DFT results

MACE-MPA-0+D3(BJ) (machine-learned potential) run on tetragonal Cs2SeCl2Br4 in I4/mmm, tetragonal finished: bulk elastic modulus = 13 GPa
r²SCAN run on triclinic AgHg2InSe2S2 in P1, triclinic (remark: doubtful: the gap is so narrow that the bands may be crossed or inverted) finished: calculated bandgap energy = 0.1 eV
HSE06 run on monoclinic potassium tetratitanate in C2/m, monoclinic, at p = 12 GPa (remark: doubtful) finished: conduction-band effective mass = 2.29 m0
rev-vdW-DF2 run on hexagonal lead(IV) sulfide in P63mc, hexagonal, in the SnS2 lattice finished: calculated bandgap energy = 0.0 eV
HSE06 run on cubic BaSrHgSn in F-43m, cubic finished: calculated minimum direct band gap = 0.709 eV
LDA run on Cr2B in I4/mcm finished: 589 nm reflectivity = 60.09 %, refractive index at 589 nm = 3.725, extinction coefficient at 589 nm = 3.874, refractive index at 193 nm = 1.328, extinction coefficient at 193 nm = 2.378
GAM run on monoclinic Ge2H4O2SSe in Pc, monoclinic, at p = 3 GPa finished: mh* (harmonic average over directions) = 1.085 m0
r²SCAN run on LuVO3 in Pnma finished: total magnetic moment per atom = 0.4 Bohr magnetons per atom
MS1 run on FeCo4Ni4 in I4/mmm finished: calculated bandgap energy = 0.0 eV
rVV10 run on monoclinic SnPtSSe3 in Pm, monoclinic finished: bulk elastic modulus = 44 GPa
r²SCAN run on hexagonal niobium monosulfide in P-6m2, hexagonal finished: calculated bandgap energy = 0.0 eV
PBEsol run on orthorhombic CdZn3S3Se in Pmm2, orthorhombic finished: cell volume per atom = 21 Å3/atom
rVV10 run on monoclinic C5H5BO4 in P21/c, monoclinic finished: mh* (harmonic average over directions) = 2.326 m0
PBEsol run on monoclinic TaNb2Co2Al7 in Cm, monoclinic finished: DOS near EF (about ±0.4 eV) = 0.663 states/eV per atom
PBEsol run on Sr2NiPd in P63/mmc finished: bulk elastic modulus = 27 GPa
r²SCAN run on K3AlF6 in I4/m finished: conduction-band effective mass = 0.55 m0